Calculations on Ba6ZnRu2O12 (space group C2/m) (at 600 K) with r2SCAN yield a lattice thermal conductivity κ$_L$ of 2.0 W/(m K), a lattice contribution to thermal conductivity in the isotopically pure limit of 2.0 W/(m K), a κ$_{ph}$ with boundary scattering for 100 nm grains of 1.6 W/(m K), a lattice thermal diffusivity α$_L$ of 0.78 mm²/s, a heat capacity at constant volume (C$_v$) of 2.53 MJ/(m³ K) and a C$_v$-weighted anharmonic phonon linewidth as % of frequency of 5.3.

With r2SCAN, we obtain for N3 Sr1 W1 (space group P1, no. 1) (absolute temperature 300 K) an a-axis lattice thermal conductivity of a single 100 nm grain of 6.7 W/(m K), a single-grain lattice thermal conductivity κ$_l$ (b axis, 100 nm grain) of 3.5 W/(m K) and a grain-interior phonon thermal conductivity parallel to c at 100 nm grain size of 3.3 W/(m K).

Calculations on Ga1 In3 O6 (space group R$\bar{3}$, no. 148) with r2SCAN yield a static ε$_r$ of 11.4.

With r²SCAN with spin–orbit coupling, we obtain for electrons in the conduction band of Ba3 N2 O12 Si6 (space group P$\bar{3}$, no. 147) a Seebeck coefficient S at T = 900 K and doping concentration 1e+18 cm⁻³ of -553 μV/K, a Seebeck coefficient S at T = 900 K and doping concentration 1e+19 cm⁻³ of -356 μV/K and a Seebeck coefficient S at T = 900 K and doping concentration 1e+20 cm⁻³ of -171 μV/K.

Calculations on Li3 O6 Sb1 Zn2 (space group C2/m, no. 12) with r2SCAN yield a Fröhlich polaron constant α of conduction electrons of 2.14, an e⁻ polaron binding energy of 151 meV, an electron polaron mass of 0.65 m₀ and a mean polar LO phonon energy of 68 meV.

Calculations on holes in the valence band of FeSi-type PtGa with r²SCAN with spin–orbit coupling (remark: The undoped crystal's own electrons and holes change the coefficient by 10 μV/K or more up to 10²¹ per cm³ at 300 K, up to 10²¹ at 600 K and up to 10²¹ at 900 K, and the second set's often at heavier doping and lower temperature too. Those values hang on the overlap, and on giving electrons and holes the same relaxation time. HSE06 gives these bands no gap) yield a Seebeck coefficient S at T = 600 K and doping concentration 1e+18 cm⁻³ of 30 μV/K, a Seebeck coefficient S at T = 600 K and doping concentration 1e+19 cm⁻³ of 30 μV/K, a Seebeck coefficient S at T = 600 K and doping concentration 1e+20 cm⁻³ of 30 μV/K and a Seebeck coefficient S at T = 600 K and doping concentration 1e+21 cm⁻³ of 31 μV/K.

Calculations on Cl2 H8 Mn1 N4 (space group C2/m, no. 12) with r²SCAN+rVV10 and HSE06 yield a static ε$_r$ of 5.7.

Calculations on anhydrite (CaSO4) (space group Cmcm) with r2SCAN yield an rms vibrational amplitude of calcium along a single axis at T = 298 K of 0.088 Å, an rms vibrational amplitude of sulfur along a single axis at T = 298 K of 0.079 Å and an rms vibrational amplitude of oxygen along a single axis at T = 298 K of 0.108 Å.

Calculations on C$_2$H$_{13}$B$_{11}$KNO (space group C2/m, no. 12) with r²SCAN+rVV10 yield a K phonon band center of 99 cm-1, a B phonon band center of 724 cm-1, a C phonon band center of 856 cm-1, an O phonon band center of 470 cm-1, a N phonon band center of 749 cm-1 and a H phonon band center of 1435 cm-1.

Calculations on Ba3 O9 Ru2 Sr1 (space group P$\bar{3}$m1, no. 164) (absolute temperature 300 K) with r2SCAN yield a lattice thermal conductivity κ$_L$ of 2.1 W/(m K), a lattice contribution to thermal conductivity in the isotopically pure limit of 2.1 W/(m K), a κ$_{ph}$ with boundary scattering for 100 nm grains of 1.8 W/(m K), a lattice thermal diffusivity α$_L$ of 0.91 mm²/s, a heat capacity at constant volume (C$_v$) of 2.32 MJ/(m³ K) and a C$_v$-weighted anharmonic phonon linewidth as % of frequency of 3.5.

With r²SCAN+U, we obtain for Ca1 Ni4 O8 (space group R$\bar{3}$m, no. 166) a maximum phonon wavenumber of 675 cm-1, a frequency of the uppermost LO branch as q → 0 of 671 cm-1, an average phonon frequency of 426 cm-1, a Θ$_D$ from the first moment of the phonon DOS of 818 K, a largest gap in the vibrational density of states (VDOS) of 0 cm-1 and a zero-point energy of 79.3 meV per atom.

Calculations on Ca1 O1 S1 Zn1 (space group P6$_3$mc, no. 186) with r2SCAN yield an ordinary refractive index of 2.154 and a refractive index for light polarized along the c axis of 2.009.